First-principles data

## amorphous oxide of In and Ga in the atomic ratio 1:2, Ga atom (neighbours O at 1.81, 1.86 and 1.89 Å; nearest metal Ga at 3.00 Å; 1.82 Å from the defect) with the most spin in its sphere at an O vacancy with one H 2.5 Å away (charge 0; as H on metal; the missing O was bonded to 1 In and 3 Ga; the metals nearest to the vacant site are Ga at 1.8 Å, Ga at 2.0 Å, Ga at 2.3 Å, In at 2.6 Å and Ga at 3.2 Å)
HSE06 on r²SCAN geometries results
remark: a learned potential made the glass; this form is never the stable one in HSE06
net s spin on the atom (in its PAW sphere): 0.109 electrons
net p spin on the atom (in its PAW sphere): 0.115 electrons
net d spin on the atom (in its PAW sphere): 0.008 electrons

## amorphous oxide of Ga and Zn in the atomic ratio 1:5, Zn atom (neighbours O at 1.95, 1.99 and 2.01 Å; H at 1.74 Å; nearest metal Zn at 2.89 Å; 1.74 Å from the defect) at an O vacancy holding one H (charge 0; as H on metal; the missing O was bonded to 1 Ga and 2 Zn; nearest metals Ga at 1.6 Å, Zn at 1.9 Å, Zn at 1.9 Å, Zn at 2.9 Å and Ga at 3.2 Å)
r²SCAN results
remark: a learned potential made the glass; it may ionize in a larger cell; this form is never the stable one in HSE06
net s spin on the atom (in its PAW sphere): -0.004 electrons
net p spin on the atom (in its PAW sphere): 0.001 electrons
net d spin on the atom (in its PAW sphere): 0.020 electrons

## amorphous Ga-Zn oxide (Ga:Zn = 2:1), Zn atom (neighbours O at 1.93, 1.95 and 1.96 Å; nearest metal Zn at 2.86 Å; 1.76 Å from the defect) at an O vacancy (charge +1; the missing O was bonded to 2 Ga and 2 Zn; nearest metals Zn at 1.8 Å, Zn at 1.8 Å, Ga at 2.1 Å, Ga at 2.4 Å and Ga at 3.5 Å)
HSE06 on r²SCAN geometries results
remark: a learned potential made the glass; this form is never the stable one in HSE06
net s spin on the atom (in its PAW sphere): 0.025 electrons
net p spin on the atom (in its PAW sphere): 0.026 electrons
net d spin on the atom (in its PAW sphere): 0.013 electrons

## amorphous InGaZnO4 (cooled at 3 K/ps), In atom (neighbours O at 2.03, 2.10, 2.12 and 2.12 Å; nearest metal Zn at 3.00 Å; 2.5 Å from the defect) at an O vacancy with one H 4.1 Å away (charge 0; as H on metal; the missing O was bonded to 1 In, 1 Ga and 1 Zn; the metals nearest to the vacant site are In at 2.2 Å, Zn at 2.3 Å, In at 2.5 Å, Zn at 2.5 Å and Zn at 3.2 Å)
HSE06 on r²SCAN geometries results
remark: a learned potential made the glass; the structure isn't a minimum in HSE06; it may ionize in a larger cell; this form is never the stable one in HSE06
net s spin on the atom (in its PAW sphere): 0.023 electrons
net p spin on the atom (in its PAW sphere): 0.007 electrons
net d spin on the atom (in its PAW sphere): 0.002 electrons

## amorphous In-Ga-Zn oxide (In:Ga:Zn = 1:3:6), Zn atom (neighbours O at 1.88, 1.88 and 1.90 Å; nearest metal Zn at 2.80 Å; 1.69 Å from the defect) at an O vacancy with one H 4.0 Å away (charge 0; as H on metal; the missing O was bonded to 1 Ga and 3 Zn; the metals nearest to the vacant site are Zn at 1.6 Å, Zn at 1.7 Å, Zn at 1.8 Å, Zn at 3.5 Å and Zn at 3.5 Å)
HSE06 on r²SCAN geometries results
remark: a learned potential made the glass; this form is never the stable one in HSE06
net s spin on the atom (in its PAW sphere): -0.001 electrons
net p spin on the atom (in its PAW sphere): 0.008 electrons
net d spin on the atom (in its PAW sphere): 0.012 electrons

## amorphous In-Ga-Zn-O (In:Ga:Zn = 1:1:2), H atom (neighbours Zn at 1.61 Å (which has 3 O), Zn at 2.21 Å (4 O), In at 2.34 Å (6 O); nearest O at 2.34 and 2.52 Å) at an O vacancy with one H 4.3 Å away (charge 0; as H on metal; the missing O was bonded to 2 In and 2 Zn; the metals nearest to the vacant site are Zn at 1.9 Å, In at 2.1 Å, Zn at 2.2 Å, Zn at 2.6 Å and Zn at 3.2 Å)
r²SCAN results
remark: a learned potential made the glass; it may ionize in a larger cell; this form is never the stable one in HSE06
net s spin on the atom (in its PAW sphere): 0.009 electrons

## amorphous In-Ga-Zn oxide (In:Ga:Zn = 1:4:1), In atom (neighbours O at 2.02, 2.11, 2.13, 2.15 and 2.29 Å; nearest metal Ga at 2.91 Å; 5.43 Å from the defect) at an O vacancy holding one H (charge 0; as H on metal; the missing O was bonded to 1 In and 2 Ga; nearest metals Ga at 1.7 Å, Ga at 1.9 Å, In at 2.4 Å, Ga at 3.4 Å and Zn at 3.5 Å)
HSE06 on r²SCAN geometries results
remark: a learned potential made the glass; it may ionize in a larger cell; this form is never the stable one in HSE06
net s spin on the atom (in its PAW sphere): 0.006 electrons
net p spin on the atom (in its PAW sphere): 0.002 electrons
net d spin on the atom (in its PAW sphere): 0.001 electrons

## amorphous In-Ga-Zn-O (In:Ga:Zn = 1:2:1), H atom (neighbours In at 1.79 Å (which has 5 O), Ga at 2.02 Å (5 O), Zn at 2.04 Å (4 O); nearest O at 2.37 and 2.41 Å) at an O vacancy with one H 3.8 Å away (charge 0; as H on metal; the missing O was bonded to 1 In and 2 Ga; the metals nearest to the vacant site are In at 1.5 Å, Ga at 1.8 Å, Zn at 2.3 Å, Ga at 2.8 Å and Zn at 3.7 Å)
HSE06 on r²SCAN geometries results
remark: a learned potential made the glass; this form is never the stable one in HSE06
net s spin on the atom (in its PAW sphere): 0.005 electrons

## amorphous Ga-Zn oxide (Ga:Zn = 5:1), O atom (neighbours Ga at 1.87 Å (which has 3 O), Ga at 1.90 Å (5 O), Zn at 1.94 Å (3 O); 2.88 Å from the defect) at an O vacancy with one H 2.9 Å away (charge 0; as H on metal; the missing O was bonded to 3 Ga; the metals nearest to the vacant site are Ga at 1.7 Å, Ga at 1.8 Å, Ga at 2.2 Å, Ga at 3.4 Å and Ga at 3.4 Å)
HSE06 on r²SCAN geometries results
remark: a learned potential made the glass; this form is never the stable one in HSE06
net s spin on the atom (in its PAW sphere): 0.008 electrons
net p spin on the atom (in its PAW sphere): 0.071 electrons

## amorphous In-Ga-Zn oxide (In:Ga:Zn = 3:2:1), H atom (neighbours Ga at 1.76 Å (which has 4 O), In at 1.84 Å (5 O); nearest O at 2.30 and 2.33 Å) at an O vacancy with one H 3.4 Å away (charge 0; as H on metal; the missing O was bonded to 2 In and 2 Ga; the metals nearest to the vacant site are Ga at 1.9 Å, In at 2.0 Å, Zn at 2.2 Å, Ga at 2.9 Å and Zn at 3.7 Å)
LAK on r²SCAN geometries results
remark: a learned potential made the glass; this form is never the stable one in HSE06
net s spin on the atom (in its PAW sphere): 0.006 electrons

## amorphous In-Ga-Zn-O (In:Ga:Zn = 5:1:6), Zn atom (neighbours O at 1.90, 1.93 and 1.94 Å; nearest metal In at 2.75 Å; 1.9 Å from the defect) at an O vacancy holding one H (charge 0; as H on metal; the missing O was bonded to 2 In and 2 Zn; nearest metals Zn at 1.9 Å, In at 2.0 Å, In at 2.0 Å, Zn at 2.3 Å and Zn at 3.1 Å)
HSE06 on r²SCAN geometries results
remark: a learned potential made the glass; it may ionize in a larger cell; this form is never the stable one in HSE06
net s spin on the atom (in its PAW sphere): 0.033 electrons
net p spin on the atom (in its PAW sphere): 0.045 electrons
net d spin on the atom (in its PAW sphere): 0.008 electrons

## amorphous In-Ga-Zn-O (In:Ga:Zn = 2:3:1), O atom (neighbours Ga at 1.89 Å (which has 5 O), Zn at 2.11 Å (4 O), In at 2.11 Å (4 O), Zn at 2.13 Å (4 O); 3.5 Å from the defect) at an O vacancy holding one H (charge 0; as H on metal; the missing O was bonded to 1 In, 1 Ga and 1 Zn; nearest metals Ga at 1.9 Å, Zn at 2.0 Å, In at 2.1 Å, In at 3.2 Å and In at 3.2 Å)
LAK on r²SCAN geometries results
remark: a learned potential made the glass; it may ionize in a larger cell; this form is never the stable one in HSE06
net s spin on the atom (in its PAW sphere): 0.004 electrons
net p spin on the atom (in its PAW sphere): 0.049 electrons

## amorphous In-Ga-Zn-O (In:Ga:Zn = 3:1:1), Zn atom (neighbours O at 1.94, 1.99 and 2.00 Å; H at 1.74 Å; nearest metal In at 2.85 Å; 1.74 Å from the defect) at an O vacancy holding one H (charge 0; as H on metal; the missing O was bonded to 2 In and 1 Zn; nearest metals In at 1.9 Å, Zn at 2.0 Å, In at 2.5 Å, Ga at 3.3 Å and In at 3.5 Å)
LAK on r²SCAN geometries results
remark: a learned potential made the glass; it may ionize in a larger cell; this form is never the stable one in HSE06
net s spin on the atom (in its PAW sphere): -0.003 electrons
net p spin on the atom (in its PAW sphere): 0.006 electrons
net d spin on the atom (in its PAW sphere): 0.015 electrons